Calculated properties

SnTaSe2 (space group C2)
functional: r²SCAN
spectral reflectance R(λ) at 450 nm: 37 %
spectral reflectance R(λ) at 550 nm: 44 %
spectral reflectance R(λ) at 633 nm: 43 %
spectral reflectance R(λ) at 650 nm: 45 %

Ba2Ag3SnSb4 (space group P-4m2)
functional: r²SCAN+rVV10
spectral reflectance R(λ) at 450 nm: 49 %
spectral reflectance R(λ) at 550 nm: 48 %
spectral reflectance R(λ) at 633 nm: 46 %
spectral reflectance R(λ) at 650 nm: 45 %

Sc6Ge2PSe3 (space group C2/m)
functional: r²SCAN
spectral reflectance R(λ) at 450 nm: 35 %
spectral reflectance R(λ) at 550 nm: 39 %
spectral reflectance R(λ) at 633 nm: 43 %
spectral reflectance R(λ) at 650 nm: 43 %

AcAg4Cd2 (space group I4/mmm)
functional: r²SCAN
spectral reflectance R(λ) at 450 nm: 56 %
spectral reflectance R(λ) at 550 nm: 61 %
spectral reflectance R(λ) at 633 nm: 66 %
spectral reflectance R(λ) at 650 nm: 67 %

La4ZnGaN (space group Cmcm)
functional: r²SCAN
spectral reflectance R(λ) at 450 nm: 52 %
spectral reflectance R(λ) at 550 nm: 53 %
spectral reflectance R(λ) at 633 nm: 53 %
spectral reflectance R(λ) at 650 nm: 53 %

Hf5Si3 (space group P63/mcm)
functional: r²SCAN
spectral reflectance R(λ) at 450 nm: 50 %
spectral reflectance R(λ) at 550 nm: 53 %
spectral reflectance R(λ) at 633 nm: 53 %
spectral reflectance R(λ) at 650 nm: 52 %

La4Cu2N (space group I4/mmm)
functional: r²SCAN
spectral reflectance R(λ) at 450 nm: 47 %
spectral reflectance R(λ) at 550 nm: 54 %
spectral reflectance R(λ) at 633 nm: 50 %
spectral reflectance R(λ) at 650 nm: 50 %

PdZnInGa (space group I4mm)
functional: r²SCAN
spectral reflectance R(λ) at 450 nm: 65 %
spectral reflectance R(λ) at 550 nm: 68 %
spectral reflectance R(λ) at 633 nm: 68 %
spectral reflectance R(λ) at 650 nm: 68 %

Ag3Cd4 (space group Immm)
functional: r²SCAN
spectral reflectance R(λ) at 450 nm: 74 %
spectral reflectance R(λ) at 550 nm: 71 %
spectral reflectance R(λ) at 633 nm: 75 %
spectral reflectance R(λ) at 650 nm: 75 %

Sc3RhGa12 (space group P4/mmm)
functional: r²SCAN
spectral reflectance R(λ) at 450 nm: 64 %
spectral reflectance R(λ) at 550 nm: 67 %
spectral reflectance R(λ) at 633 nm: 65 %
spectral reflectance R(λ) at 650 nm: 65 %

ScMgZnSn (space group Pmmm)
functional: r²SCAN
spectral reflectance R(λ) at 450 nm: 58 %
spectral reflectance R(λ) at 550 nm: 59 %
spectral reflectance R(λ) at 633 nm: 57 %
spectral reflectance R(λ) at 650 nm: 56 %

V2CrNi (space group P4/mmm)
functional: r²SCAN
spectral reflectance R(λ) at 450 nm: 58 %
spectral reflectance R(λ) at 550 nm: 53 %
spectral reflectance R(λ) at 633 nm: 52 %
spectral reflectance R(λ) at 650 nm: 52 %

TiRuRhSb (space group I-4m2)
functional: r²SCAN
spectral reflectance R(λ) at 450 nm: 60 %
spectral reflectance R(λ) at 550 nm: 54 %
spectral reflectance R(λ) at 633 nm: 53 %
spectral reflectance R(λ) at 650 nm: 53 %

SrRh4Ge6 (space group I-42m)
functional: r²SCAN
spectral reflectance R(λ) at 450 nm: 51 %
spectral reflectance R(λ) at 550 nm: 51 %
spectral reflectance R(λ) at 633 nm: 49 %
spectral reflectance R(λ) at 650 nm: 49 %

EuYIn2 (space group P4/mmm)
functional: r²SCAN
spectral reflectance R(λ) at 450 nm: 62 %
spectral reflectance R(λ) at 550 nm: 62 %
spectral reflectance R(λ) at 633 nm: 56 %
spectral reflectance R(λ) at 650 nm: 56 %

Pd2HfGe (space group Cmcm)
functional: r²SCAN
spectral reflectance R(λ) at 450 nm: 49 %
spectral reflectance R(λ) at 550 nm: 49 %
spectral reflectance R(λ) at 633 nm: 51 %
spectral reflectance R(λ) at 650 nm: 52 %

Zr4GaC2 (space group Cmcm)
functional: r²SCAN
spectral reflectance R(λ) at 450 nm: 44 %
spectral reflectance R(λ) at 550 nm: 42 %
spectral reflectance R(λ) at 633 nm: 43 %
spectral reflectance R(λ) at 650 nm: 44 %

NbPd2Au2 (space group C2/m)
functional: r²SCAN
spectral reflectance R(λ) at 450 nm: 59 %
spectral reflectance R(λ) at 550 nm: 54 %
spectral reflectance R(λ) at 633 nm: 56 %
spectral reflectance R(λ) at 650 nm: 57 %

LaCoC2 (space group P41)
functional: r²SCAN
spectral reflectance R(λ) at 450 nm: 43 %
spectral reflectance R(λ) at 550 nm: 43 %
spectral reflectance R(λ) at 633 nm: 50 %
spectral reflectance R(λ) at 650 nm: 50 %

Zr2Ta3Mo (space group R-3m)
functional: r²SCAN
spectral reflectance R(λ) at 450 nm: 61 %
spectral reflectance R(λ) at 550 nm: 60 %
spectral reflectance R(λ) at 633 nm: 58 %
spectral reflectance R(λ) at 650 nm: 58 %

Rh2Ga (space group I4/mmm)
functional: r²SCAN
spectral reflectance R(λ) at 450 nm: 55 %
spectral reflectance R(λ) at 550 nm: 66 %
spectral reflectance R(λ) at 633 nm: 63 %
spectral reflectance R(λ) at 650 nm: 63 %

Y3Cu4Ge4 (space group Immm)
functional: r²SCAN
spectral reflectance R(λ) at 450 nm: 38 %
spectral reflectance R(λ) at 550 nm: 40 %
spectral reflectance R(λ) at 633 nm: 48 %
spectral reflectance R(λ) at 650 nm: 48 %

Sc5MgAg6 (space group Immm)
functional: r²SCAN
spectral reflectance R(λ) at 450 nm: 38 %
spectral reflectance R(λ) at 550 nm: 41 %
spectral reflectance R(λ) at 633 nm: 47 %
spectral reflectance R(λ) at 650 nm: 49 %

ScMgAg4 (space group Cmmm)
functional: r²SCAN
spectral reflectance R(λ) at 450 nm: 45 %
spectral reflectance R(λ) at 550 nm: 49 %
spectral reflectance R(λ) at 633 nm: 51 %
spectral reflectance R(λ) at 650 nm: 52 %